Computed values

[PBEsol] copper (Fm-3m, No. 225), Ag impurity on the (111) surface, unreconstructed vicinal (332) surface, close-packed B-type steps (triangular microfacet), terrace width 11.7 Å, one Ag atom per 7.6 Å of step length (remark: not checked against measurements): binding energy to the step (from its best terrace site to its best step site, positive if it gathers at steps) = 0.16 eV, change in the step energy per length (on moving the Ag from the terrace to the step) = -21 meV/Å, log10 of the ratio of its best step site's occupancy to its best terrace site's (dilute Boltzmann estimate at 25 °C) = 2.7, log10 of the ratio of its best step site's occupancy to its best terrace site's (dilute Boltzmann estimate at 200 °C) = 1.7, log10 of the ratio of its best step site's occupancy to its best terrace site's (dilute Boltzmann estimate at 400 °C) = 1.2
[HSE06-D3(BJ)//r2SCAN+rVV10] otherwise H-terminated Ge(110), reaction Si2H6(g) → Si2H5* + H* (dissociative adsorption) at two bonded surface atoms (bare Ge and bare Ge), 1.36 nm² slab cell (remark: not checked against measurements): adsorption energy before reaction (negative if bound) = -0.62 eV, reaction energy (from the separated reactants to the product) = -1.87 eV
[rev-vdW-DF2//PBE0-D3(BJ)] gas-phase reaction SiI3OC(CH3)(CHC(CH3)(O)) → CH3CCC(CH3)O + SiI3OH (remark: not checked against measurements): reaction enthalpy at 298 K = 157.3 kJ/mol
[r2SCAN + T-matrix] 3C-carborundum, H_C, in the q = +3 charge state (remark: not checked against measurements; the defect's scattering is probably a little low; a weak resonance can come from the cell's size; rough, as an atom is too loosely held to be harmonic): resonant phonon-scattering frequency = 4.5 THz
[PBEsol ΔSCF on r2SCAN+rVV10 geometries] pristine Pt(111), O atom (in C9H9O3Ru; bonded to C; O-C 1.17 Å; one of 2 alike) of the adsorbed product of the step Ru(dmbd)(CO)3 → C9H9O3Ru* + H* (Ru(dmbd)(CO)3 dissociates at a C-H bond of one of the diene's methyls; dmbd = 2,3-dimethylbutadiene), θ = 0.94 nm⁻² (remark: not checked against measurements; the program warned about the relaxation's electronic state; the product may have lower forms): core-level O 1s binding-energy shift (relative to O bonded to C in gaseous Ru(dmbd)(CO)3, after adding the adsorbate-free surface's work function) = -2.14 eV
[PBEsol ΔSCF on r2SCAN+rVV10 geometries] Si0.5Ge0.5(100), with OH on each dimer's Si and H on its Ge, on alternate sides of the row, N atom (in C6H18HfN3; bonded to 2 C and Hf; one of 3 alike) of the adsorbed product of the step O-H* + Hf(NMe2)4 → O-Hf(NMe2)3* + HNMe2, coverage 0.82 per nm² (remark: its lab check passed, but had no case like this; one random arrangement of the alloy; the product may have lower forms): core-level N 1s binding energy (from the vacuum level of the adsorbate-free surface, calibrated to one measured line) = 402.57 eV
[RPBE ΔSCF on r2SCAN+rVV10 geometries] gaseous chlorodimethylaluminium dimer ([AlMe2Cl]2), Al atom (bonded to 2 C and 2 Cl; one of 2 alike), isolated molecular species (remark: its lab check passed, but lacked some of these elements; its calibration, in a metal, may not carry over): core-level Al 2p3/2 binding energy (from the vacuum level, calibrated to one measured line) = 79.93 eV
[r2SCAN] amorphous InGaZnO4, Ga atom (neighbours O at 1.83, 1.83, 1.87 and 1.88 Å; nearest metal Ga at 2.96 Å; 2.4 Å from the defect) at interstitial H (charge +1; as a hydroxyl; nearest metals Ga at 2.4 Å, Zn at 2.5 Å, Zn at 2.7 Å, Zn at 2.8 Å and Ga at 3.0 Å) (remark: not checked against measurements; a learned potential made the glass; without the cell's charged background, about 0.2 eV higher per unit of positive charge; with the core hole its sign may differ): initial-state Ga 1s binding-energy shift (relative to its element's mean in the defect-free film) = 0.49 eV, initial-state Ga 1s binding-energy shift (relative to the same atom without the defect) = 0.59 eV